Simulation summary

| crystal | system | method | remark | result |
|---|---|---|---|---|
| H-covered Si(001)-2×1 with unrebonded SB steps | reaction PH3(g) + H* → PH2* + H2(g) (exchange with a surface group; the two bonds swap partners) at a surface Si atom at a step's edge, 4.73 nm² cell | transition-state theory on r2SCAN+rVV10 | not checked against measurements | log10 of the gas-surface reaction rate in s⁻¹ per free site at a reactant gas pressure of 1 Torr and 400 °C -12.4; log10 of the gas-surface reaction rate in s⁻¹ per free site at a reactant gas pressure of 1 Torr and 600 °C -8.9; log10 of the gas-surface reaction rate in s⁻¹ per free site at a reactant gas pressure of 1 Torr and 800 °C -6.7; log10 of the gas-surface reaction rate in s⁻¹ per free site at a reactant gas pressure of 1 Torr and 1000 °C -5.1; log10 k_ads→TS (k in s⁻¹) at 400 °C -4.9 |
| amorphous SiO2 surface with an OH density of 4.1 nm⁻² | etch step (*O)3Si(OH) + HF(g) → (*O)2SiF(OH) + *OH (HF breaking the Si-O back bond), initial first coordination shell of one Si: four O neighbors at 1.60, 1.63, 1.64, 1.64 Å, in-plane cell area 1.45 nm² | transition-state theory on r2SCAN+rVV10 | this method missed its lab check on barriers; a higher saddle may lie on the way; one patch of a glass that a learned potential made; one site of one small amorphous model; the surface is metastable, as it has a lower form | log10 of the rate of passing over the activation barrier in s⁻¹ per available site, gas reactant at 1 Torr, 250 °C -3.8; log10 of the rate of passing over the activation barrier in s⁻¹ per available site, gas reactant at 1 Torr, 600 °C -1.3; log10 k_ads→TS (s⁻¹) at 25 °C, adsorbed state as reactant -8.8; log10 k_ads→TS (s⁻¹) at 250 °C, adsorbed state as reactant 0.2; log10 k_ads→TS (s⁻¹) at 600 °C, adsorbed state as reactant 5.0 |